{"compound": "CsV2O5", "space_group": "P21/c", "method": "r2SCAN+U", "mh* (∥ b) [mₑ]": 11, "hole effective mass along c [mₑ]": 16}
{"compound": "AlAm3O6", "space_group": "Cmc21", "method": "DFT (r2SCAN)", "effective mass of holes in the a direction [mₑ]": 2.2, "mh* (∥ b) [mₑ]": 4.2, "hole effective mass along c [mₑ]": 6.3}
{"compound": "C11H20Cl2GeN2", "space_group": "Cc", "method": "r2SCAN+rVV10", "mh* at 3° from [101] [mₑ]": 16, "mh* at 15° from [10−1] [mₑ]": 40}
{"compound": "GeSi", "space_group": "C2/m", "method": "DFT (r2SCAN)", "mh* (∥ b) [mₑ]": 0.20, "mh* at 25° from [101] [mₑ]": 0.26, "mh* at 18° from [10−1] [mₑ]": 0.32}
{"compound": "Th2N2Te", "space_group": "I4/mmm", "method": "DFT (r2SCAN)", "hole effective mass mh* in the (001) plane [mₑ]": 0.41, "hole effective mass along c [mₑ]": 1.0}
{"compound": "NaCaBiO3", "space_group": "C2/c", "method": "DFT (r2SCAN)", "mh* at 3° from [101] [mₑ]": 0.97, "mh* (∥ b) [mₑ]": 1.4, "mh* at 3° from [10−1] [mₑ]": 5.8}
{"compound": "Sb2Se2BrCl", "space_group": "P3m1", "method": "r2SCAN+rVV10", "hole effective mass mh* in the (001) plane [mₑ]": 1.4, "hole effective mass along c [mₑ]": 0.64}
{"compound": "Zn3CoAl8O16", "space_group": "P-4m2", "method": "r2SCAN+U", "hole effective mass mh* in the (001) plane [mₑ]": 37}
{"compound": "CuCrSnS4", "space_group": "Imma", "method": "DFT (r2SCAN)", "effective mass of holes in the a direction [mₑ]": 1.1, "hole effective mass along c [mₑ]": 1.2, "mh* (∥ b) [mₑ]": 1.9}
{"compound": "CsNa2CuBr4", "space_group": "Cmcm", "method": "r2SCAN+rVV10", "effective mass of holes in the a direction [mₑ]": 1.7, "hole effective mass along c [mₑ]": 18}
{"compound": "RbPuH2Br8", "space_group": "P-1", "method": "r2SCAN+rVV10", "mh* at 4° from [111] [mₑ]": 1.8, "mh* at 9° from [1−11] [mₑ]": 8.6, "mh* at 11° from [10−1] [mₑ]": 26}
{"compound": "ScIrCl6", "space_group": "C2", "method": "r2SCAN+rVV10", "hole band mass in a direction inclined at 15° to [001] [mₑ]": 2.2, "valence-band hole effective mass at an angle of 15° to the reciprocal axis a* [mₑ]": 3.1, "mh* (∥ b) [mₑ]": 4.5}